Calculated properties

SevenNet-l3i5 (machine-learned potential) predicts that a neutral V(Cd) center in rhombohedral CdZnTe₂ (R3m) (supercell size: 28 atoms, reference: pure elements) has a formation energy of 1.42 eV.
DFT (r2SCAN) gives a neutral Sn(Ga) center in trigonal Ag₉Ga₂Sn (P3̄) (supercell size: 36 atoms, reference: pure elements) a formation energy of 0.11 eV.
WC gives a neutral Znᵢ center in hexagonal Ni₃Zn₂O₈ (P6₃mc) (supercell size: 26 atoms, reference: pure elements) (remark: doubtful: it includes the strain energy of another functional's geometry) a formation energy of -1.84 eV.
SevenNet-l3i5 (machine-learned potential) gives a neutral Sn vacancy (site 2 of 2) in Sn2Ge3SiN8 (Pm) (28-atom cell, from the pure elements) a formation energy of 7.47 eV.
BLYP+D3(BJ) gives a neutral Te-on-Bi antisite in Bi2Sb2Se3Te3 (P-1) (30-atom cell, from the pure elements) (remark: doubtful: it includes the strain energy of another functional's geometry) a formation energy of 1.44 eV.
DFT (PBE) predicts that a neutral In-on-Al antisite (next to 2 As and 2 Sb) in In3Al2As2Sb3 (Imm2) (30-atom cell, from the pure elements) has a formation energy of 0.19 eV.
DFT (PBEsol) gives a neutral V(In) center (site 1 of 3) in hexagonal In₇Bi (P6̄m2) (24-atom host supercell, In-rich regime) a formation energy of 0.39 eV.
optB88-vdW predicts that a neutral Sn(Si) center (next to 1 Si and 3 Sn) in trigonal SnSi₂ (P3m1) (24-atom host supercell, Si-rich regime) (remark: doubtful: it includes the strain energy of another functional's geometry) has a formation energy of 0.06 eV.
PBE+D3(BJ) gives a neutral Fᵢ center in magnesium oxide (32-atom host supercell, O-rich regime) (remark: doubtful: it includes the strain energy of another functional's geometry) a formation energy of 2.86 eV.
DFT (r2SCAN) gives a neutral O vacancy (next to 1 Li, 1 Mn and 1 V) in Li2MnFeV2O8 (C2/m) (42-atom cell, from the pure elements) (remark: doubtful: it includes the strain energy of another functional's geometry) a formation energy of 5.43 eV.
PET-OMAD-S (machine-learned potential) gives a neutral Liᵢ center in trigonal SnSi₂Ge₃ (P3m1) (supercell size: 24 atoms, reference: pure elements) a formation energy of -0.19 eV.
PBEsol+D3 gives a neutral Si(P) center (site 3 of 3) in a sheet of silicon phosphide (36-atom host supercell, P-rich regime) (remark: doubtful: it includes the strain energy of another functional's geometry) a formation energy of 1.90 eV.
r2SCAN+D3(BJ) gives a neutral V(Te) center in rhombohedral Al₂TeSe (R3m) (supercell size: 28 atoms, reference: pure elements) (remark: doubtful: it includes the strain energy of another functional's geometry) a formation energy of 2.22 eV.
SevenNet-l3i5 (machine-learned potential) predicts that a neutral v(S) center (next to 3 V) in hexagonal MoVS₄ (P6̄m2) (supercell size: 24 atoms, reference: pure elements) (remark: doubtful: it includes the strain energy of another functional's geometry) has a formation energy of 1.66 eV.
DFT (PBEsol) gives a neutral V(Te) center in cubic Hg₄TeS₃ (P4̄3m) (supercell size: 32 atoms, reference: pure elements) a formation energy of 1.65 eV.
DFT (r2SCAN) gives a neutral N vacancy (next to 2 Si and 1 Ti) in TiSiN2O (Cc) (30-atom cell, from the pure elements) (remark: doubtful: it includes the strain energy of another functional's geometry) a formation energy of 4.64 eV.
DFT (r2SCAN) gives a neutral Liᵢ center in L11 silver antimony telluride (supercell size: 28 atoms, reference: pure elements) a formation energy of -0.71 eV.
revPBE+D3(BJ) gives a neutral Gaᵢ center in rhombohedral InGaAl₂O₆ (R3) (supercell size: 40 atoms, reference: pure elements) (remark: doubtful: it includes the strain energy of another functional's geometry) a formation energy of 6.23 eV.
rVV10 gives a neutral N vacancy (next to 1 Ge and 2 Si) in Ge3Si3N8 (P-6) (28-atom cell, from the pure elements) (remark: doubtful: it includes the strain energy of another functional's geometry) a formation energy of 4.17 eV.
DFT (PBE) gives a neutral V(N) center (next to 1 Al and 5 Sc) in monoclinic Sc₄AlN₅ (C2/m) (supercell size: 30 atoms, reference: pure elements) a formation energy of 3.16 eV.
PET-OMat-S (machine-learned potential) gives a neutral V(Sr) center (9-fold site) in orthorhombic strontium disilicide (Pnma) (24-atom host supercell, Si-rich regime) a formation energy of 2.32 eV.
DFT (PBEsol) predicts that a neutral V(As) center (site 2 of 4) in triclinic Ga₂Al₅As₇ (P1) (supercell size: 28 atoms, reference: pure elements) has a formation energy of 3.65 eV.
DFT (r2SCAN) predicts that a neutral V(Mg) center in trigonal MgAl₂ (P3̄m1) (24-atom host supercell, Al-rich regime) (remark: doubtful: it includes the strain energy of another functional's geometry) has a formation energy of 0.92 eV.
DFT (r2SCAN) gives a neutral Siᵢ center in orthorhombic Ga₂SiO₅ (Pnma) (supercell size: 32 atoms, reference: pure elements) (remark: doubtful: it includes the strain energy of another functional's geometry) a formation energy of 4.49 eV.
DFT (PBE) predicts that a neutral Ir(V) center in tetragonal VIr₃ (I4/mmm) (32-atom host supercell, Ir-rich regime) (remark: doubtful: it includes the strain energy of another functional's geometry) has a formation energy of 0.06 eV.
DFT (PBE) predicts that a neutral V(N) center (site 4 of 4) in trigonal TiMoN₂ (P3m1) (supercell size: 32 atoms, reference: pure elements) (remark: doubtful: it includes the strain energy of another functional's geometry) has a formation energy of 2.83 eV.
RPBE gives a neutral S-on-Mo antisite in a sheet of MoS2 (under -2.4% of biaxial strain in its plane, 36-atom cell, S-rich) (remark: doubtful: it includes the strain energy of another functional's geometry) a formation energy of 4.36 eV.
MACE-MPA-0 (machine-learned potential) predicts that a neutral V(Cu) center (site 1 of 3) in monoclinic SnCuO₂ (Pm) (supercell size: 24 atoms, reference: pure elements) has a formation energy of 1.05 eV.
DFT (PBE) gives a neutral In(Li) center (next to 4 In and 4 Li) in cubic Li₂PdIn (F4̄3m) (supercell size: 32 atoms, reference: pure elements) a formation energy of 0.49 eV.
DFT (PBEsol) predicts that a neutral V(Ca) center in calcite (calcium carbonate) (supercell size: 40 atoms, reference: pure elements) has a formation energy of 9.94 eV.
DFT (PBE) predicts that a neutral Si vacancy (site 1 of 3) in HfTiZr2Si4O16 (C2) (24-atom cell, from the pure elements) has a formation energy of 12.86 eV.
DFT (PBEsol) gives a neutral Sn(Hf) center (site 3 of 3) in tetragonal Hf₄SnGeSi₂O₁₆ (P4̄m2) (supercell size: 24 atoms, reference: pure elements) (remark: doubtful: it includes the strain energy of another functional's geometry) a formation energy of 6.27 eV.